Simulation summary

RPBE//rev-vdW-DF2 run on the reaction Ru(MeCp)2* → Ru(MeCp)* + (MeCp)* on Ru(0001) precovered with 1.3 (MeCp) per nm², 1.59 nm² cell (remark: DFT didn't follow the whole path) finished: transition-state energy referenced to the vapor-phase reactant = 2.58 eV
HSE06 on r2SCAN geometries run on a-InGaZnO4 (cooling rate 270 K/ps), In atom (bonded to 5 O; 3.24 Å from the defect) at an O vacancy with one H 2.1 Å away (charge -1; as H on metal; the missing O was bonded to 1 Ga and 3 Zn; the metals nearest to the vacant site are Ga at 1.7 Å, Zn at 1.8 Å, Zn at 2.0 Å, Zn at 2.6 Å and Zn at 2.7 Å) (remark: such values missed their lab check, which had only other elements; a learned potential made the glass; it may ionize in a larger cell; metals trap two of the electrons, and in HSE06 such forms are almost never as stable as charge +1; includes a lasting rearrangement of the glass) finished: ¹¹⁵In NQCC (C_Q) = -150 MHz
rev-vdW-DF2 run on F-covered Rh(100) surface (atomic F adlayer), in-plane cell area 1.16 nm² (remark: lies above a mixture of thinner and denser layers in rev-vdW-DF2) finished: Φ(θ = 16.3 nm⁻²) = 8.16 eV, average Bader charge per adsorbate at a coverage of 16.3 nm⁻² = -0.48 e
HSE06 at r2SCAN's lattice run on alpha-GaN, Be_i–In_Ga pair, charge +2, Cs symmetry, local vibrational mode: the highest of 5, mainly a stretch of N-Be finished: harmonic vibrational wavenumber = 911 cm^-1
HSE06 on r2SCAN geometries run on amorphous phase of In-Ga-Zn-O with 1:1:2 cation stoichiometry, O atom (bonded to 1 In, 1 Ga and 1 Zn; 2.93 Å from the defect) at an O vacancy with one H 2.4 Å away (charge -1; as H on metal; the missing O was bonded to 1 In, 1 Ga and 2 Zn; the metals nearest to the vacant site are Zn at 1.5 Å, Zn at 1.6 Å, In at 2.0 Å, Ga at 3.0 Å and Ga at 3.6 Å) (remark: such values missed their lab check; a learned potential made the glass; it may ionize in a larger cell; metals trap two of the electrons, and in HSE06 such forms are almost never as stable as charge +1; includes a lasting rearrangement of the glass) finished: ¹⁷O quadrupole coupling constant (C_Q) = 4.48 MHz
r2SCAN run on 4H-SiC, Mg_Si–Mg_Si pair, Si h site and Si k site, spin polarization 2 μB at q=0, 3 μB at q=-1, metastable atomic arrangement at q=-1 (remark: the spin is unsure; may be a broken-symmetry spin state; such values missed their lab check) finished: reorganization energy in charge state 0, from the optimized geometry of charge state -1 = 0.21 eV, Huang-Rhys parameter for charge state 0, from the relaxed geometry of charge state -1 = 3.0, 1D effective phonon energy ħΩ, charge 0, 0/-1 CCD = 52 meV, reorganization energy in charge state -1, from the optimized geometry of charge state 0 = 0.21 eV, Huang-Rhys parameter for charge state -1, from the relaxed geometry of charge state 0 = 3.3, 1D effective phonon energy ħΩ, charge -1, 0/-1 CCD = 49 meV
transition-state theory on PBEsol run on Mo/Mo(110), single adatom at a close-packed step with alternating Mo and Co edge atoms (remark: the same calculation in r2SCAN+rVV10 missed its lab check on barriers; the added element's arrangement is assumed; the prefactor is assumed, and may be tenfold off) finished: rate constant k(25 °C) per path for descent of the step by hopping = 0.55 s⁻¹, rate constant k(100 °C) per path for descent of the step by hopping = 190 s⁻¹, rate constant k(250 °C) per path for descent of the step by hopping = 140000 s⁻¹, rate constant k(400 °C) per path for descent of the step by hopping = 5.7e+06 s⁻¹
PBEsol on HSE06 geometries run on β-Ga2O3, V_O–Li_Ga pair, charge +2, spin 1, on the Ga site with 4 O at a mean 1.84 Å and the O site with 3 Ga at a mean 1.91 Å, about Cs symmetry, nucleus: Ga with 4 O at 1.83 to 1.89 Å, 1.89 Å from the atom with the most spin, mean of 2 alike finished: ⁶⁹Ga nuclear quadrupole coupling eQV_zz/h = 19.3 MHz, Voronoi spin population of the atom = -0.004 electrons
HSE06 on r2SCAN geometries run on amorphous In-Ga oxide (In:Ga = 3:1), In atom (bonded to 6 O at 2.07 to 2.50 Å), defect-free, quenched sample 7 (remark: such values missed their lab check, which had only other elements; a learned potential made the glass) finished: ¹¹⁵In NQCC (C_Q) = 266 MHz
r2SCAN on r2SCAN+rVV10 geometries run on glassy MgSiO3, one H2O molecule, at one cell's bottleneck, in a ring of 1 Mg, 4 Si and 5 O atoms, centred 1.8 Å from the nearest atom of the undisturbed glass, closest contact H to O 1.57 Å (remark: not checked against measurements; a learned potential made the glass; bonds of the glass change; for the intact gas, which may also react with the glass; a lower path may be missing) finished: activation energy for permeation, from the gas phase to the top of the easiest path through the glass = 1.72 eV, ETS − E_min for diffusion (TS: highest point of the easiest path through the glass, min: lowest-energy site) = 2.90 eV
r2SCAN run on MgZnO2 in space group Pmc2₁ doped to 1.3×10²¹ cm⁻³ with Nb on the Mg sublattice (6.25% of sites), non-SOC calculation, ordered alloy host at its undoped r2SCAN lattice constants, periodic neutral impurity array (remark: not checked against measurements) finished: Fermi level relative to the conduction band minimum = 1.078 eV
HISS run on an As vacancy near the interface of Al2O3 on In-terminated InAs(001), 5.1 Å into the InAs from interface 1, the upper cation-terminated (001) face of InAs against Al2O3, at a site bonded to 4 In (remark: one site in one model; one charge is only metastable; the same calculation in HSE06 missed its lab check) finished: +1/0 trap level above the InAs valence band edge = 0.95 eV, +1/-1 trap level above the InAs valence band edge = 0.86 eV, 0/-1 trap level above the InAs valence band edge = 0.77 eV, -1/-2 trap level above the InAs valence band edge = 1.36 eV
r2SCAN+rVV10 + spin-orbit coupling run on extra Ti atom at an interstitial site inside free-standing monolayer TiS3 (remark: a carrier spreads over the cell; the same atoms are lower as another defect; such values missed their lab check) finished: (1+/0) CTL above the VBM = 0.25 eV, donor ionization energy (1+/0) = 0.27 eV, ε(+1/0) − E_vac = -5.34 eV
HSE06 run on 2H-AlN, K_Al defect, charge +1, spin 3/2, about C3v symmetry, nucleus: Al with 4 N at 1.86 to 1.91 Å, 1.91 Å from the atom with the most spin, mean of 3 alike (remark: a state with opposed spins is lower; the ground state is unsure; the isotropic part lacks core polarization) finished: smallest-magnitude principal component of A(²⁷Al) = -7.08 MHz, aluminum-27 A-tensor principal value ranked second by magnitude = -7.79 MHz, largest-magnitude principal component of A(²⁷Al) = -7.89 MHz
HSE06 ΔSCF on r2SCAN+rVV10 geometries run on β-Si3N4(0001) with 6.0 NH2 and 6.0 NH per nm², C atom (in C9H24N3Zr; bonded to 3 H and N; one of 3 alike) of the adsorbed product of the step N-H* + Zr(NEtMe)4 → N-Zr(NEtMe)3* + HNEtMe, coverage 0.67 per nm² (remark: not checked against measurements; the product may have lower forms) finished: C 1s core-level shift (CLS) vs. gas-phase Zr(NEtMe)4 C bonded to 3 H and N, mean of 4 alike atoms = -1.62 eV
rev-vdW-DF2 run on NiCl2* → NiCl* + Cl* over Ni-terminated δ-phase Ni2Si(100) (setting b < a < c) carrying 22.9 Ni atoms nm⁻², in-plane cell area 1.05 nm² (remark: this method missed its lab check on clean surfaces' barriers; no saddle was found on the path) finished: maximum of the proposed path's energy profile (separately adsorbed products set to zero) = 0.18 eV, maximum energy along the proposed reaction path, relative to the gas-phase reactant = -4.22 eV, shift in the gas-referenced energy maximum of the proposed path relative to the clean surface = -0.55 eV